First-principles data

When the gas-phase dissociative ionization e⁻ + Rh(NH2)(OAc)2 → Rh(NH2)(OAc) + OAc⁺ (rearranged) + 2 e⁻ is calculated with r2SCAN-D4//ωB97X-D3(BJ) (remark: not checked against measurements), the thermochemical threshold at 0 K is 11.27 eV. We ran r2SCAN-D4//ωB97X-D3(BJ) on the gas-phase dissociative ionization e⁻ + GaH2(NiPr2) → GaH(NiPr2)⁺ + H + 2 e⁻ (remark: not checked against measurements) and found that its thermochemical threshold at 0 K is 9.25 eV. We ran B2GP-PLYP-D3(BJ)//ωB97X-D3(BJ) on dissociative ionization of gas-phase MnBr(CO)5 by electron impact to give Mn(CO)5⁺ + Br + 2e⁻ (remark: not checked against measurements) and found that its thermochemical threshold at 0 K is 10.60 eV. We ran r2SCAN-D4//ωB97X-D3(BJ) on dissociative ionization of gas-phase AlCl(NiPr2) by electron impact to give Al(NiPr2)⁺ + Cl + 2e⁻ (remark: not checked against measurements) and found that its thermochemical threshold at 0 K is 10.75 eV. When the O-loss channel forming WOS⁻ in DEA to gaseous WO2S is calculated with ωB97M-V//ωB97X-D3(BJ) (remark: not checked against measurements), the thermochemical threshold at 0 K is 3.89 eV. We ran CCSD(T)//ωB97X-D3(BJ) on the gas-phase ion-pair formation e⁻ + AlMe2Cl → AlMe2⁺ + Cl⁻ + e⁻ (remark: not checked against measurements) and found that its thermochemical threshold at 0 K is 7.92 eV. We ran PBE0-D3(BJ)//ωB97X-D3(BJ) on the gas-phase EI fragmentation pathway SiCl2(NH2)2 + e⁻ → [SiCl2(NH2)]⁺ + NH2 + 2e⁻ (remark: not checked against measurements) and found that its thermochemical threshold at 0 K is 11.64 eV. When the gas-phase dissociative electron attachment e⁻ + CHF2OCH3 → CHF2O + CH3⁻ (parent molecule: difluoromethyl methyl ether) is calculated with ωB97M-V//ωB97X-D3(BJ) (remark: not checked against measurements), the thermochemical threshold at 0 K is 3.83 eV. When the gas-phase ion-pair formation e⁻ + NbCl4 → NbCl3⁺ + Cl⁻ + e⁻ is calculated with B2GP-PLYP-D3(BJ)//ωB97X-D3(BJ) (remark: not checked against measurements), the thermochemical threshold at 0 K is 8.58 eV. We ran PBE0-D3(BJ)//ωB97X-D3(BJ) on the gas-phase dissociative electron attachment e⁻ + Co(MeCp)(CO)2 → Co(CO)2⁻ + MeCp (remark: not checked against measurements; the double hybrid and the other functionals disagree; a ground state's spin is unsure) and found that its thermochemical threshold at 0 K is 2.46 eV. We ran B2GP-PLYP-D3(BJ)//ωB97X-D3(BJ) on the gas-phase ion-pair formation e⁻ + OsI3 → OsI2⁺ + I⁻ + e⁻ (remark: not checked against measurements) and found that its thermochemical threshold at 0 K is 7.92 eV. When the CO⁺ + RhH + 2e⁻ fragmentation channel of gas-phase RhH(CO) under electron impact is calculated with ωB97M-V//ωB97X-D3(BJ) (remark: not checked against measurements), the thermochemical threshold at 0 K is 16.02 eV. We ran B2GP-PLYP-D3(BJ)//ωB97X-D3(BJ) on the gas-phase dissociative electron attachment e⁻ + SeHBr → SeH + Br⁻ (remark: not checked against measurements) and found that its thermochemical threshold at 0 K is -1.21 eV. We ran r2SCAN-D4//ωB97X-D3(BJ) on the gas-phase dissociative electron attachment e⁻ + GeHMeCl2 → GeMeCl2⁻ + H (remark: not checked against measurements) and found that its thermochemical threshold at 0 K is 0.51 eV. We ran B2GP-PLYP-D3(BJ)//ωB97X-D3(BJ) on the gas-phase dissociative electron attachment e⁻ + PMe2(NHMe) → PMe2⁻ + NHMe (remark: not checked against measurements) and found that its thermochemical threshold at 0 K is 2.63 eV. We ran B2GP-PLYP-D3(BJ)//ωB97X-D3(BJ) on dissociative electron attachment to gas-phase RuCl(OH) yielding Cl⁻ and Ru(OH) (remark: not checked against measurements) and found that its thermochemical threshold at 0 K is 0.68 eV. When the gas-phase electron-impact dissociative ionization TiOI + e⁻ → O⁺ + TiI + 2e⁻ is calculated with CCSD(T)//ωB97X-D3(BJ) (remark: not checked against measurements; a large triples correction), the thermochemical threshold at 0 K is 20.83 eV. When the gas-phase dissociative ionization e⁻ + Ti(CH2SiMe3)Cl3 → TiCl3 + CH2SiMe3⁺ (rearranged) + 2 e⁻ is calculated with r2SCAN-D4//ωB97X-D3(BJ) (remark: not checked against measurements), the thermochemical threshold at 0 K is 9.03 eV. When the gas-phase ion-pair formation e⁻ + W(O)H2 → WH2⁺ (rearranged) + O⁻ + e⁻ is calculated with CCSD(T)//ωB97X-D3(BJ) (remark: not checked against measurements; some of this molecule's thresholds have a large triples correction), the thermochemical threshold at 0 K is 14.47 eV. We ran r2SCAN-D4//ωB97X-D3(BJ) on the gas-phase dissociative ionization e⁻ + CoH2 → CoH⁺ + H + 2 e⁻ (remark: not checked against measurements) and found that its thermochemical threshold at 0 K is 10.45 eV. We ran ωB97M-V//ωB97X-D3(BJ) on the gas-phase dissociative electron attachment e⁻ + IrMeCl2 → IrMeCl⁻ (rearranged) + Cl (remark: not checked against measurements; unsure, as CCSD(T) disagrees; a ground state's spin is unsure) and found that its thermochemical threshold at 0 K is 1.33 eV. We ran ωB97M-V//ωB97X-D3(BJ) on the gas-phase dissociative electron attachment e⁻ + GaEtCl2 → GaEtCl⁻ + Cl (remark: not checked against measurements) and found that its thermochemical threshold at 0 K is 2.47 eV. When dissociative electron attachment to gas-phase IrOCl4 yielding Cl⁻ and IrOCl3 is calculated with r2SCAN-D4//ωB97X-D3(BJ) (remark: not checked against measurements), the thermochemical threshold at 0 K is -1.81 eV. We ran r2SCAN-D4//ωB97X-D3(BJ) on the gas-phase ion-pair formation e⁻ + YBr → Y⁺ + Br⁻ + e⁻ (remark: not checked against measurements; a ground state's spin is unsure) and found that its thermochemical threshold at 0 K is 7.15 eV.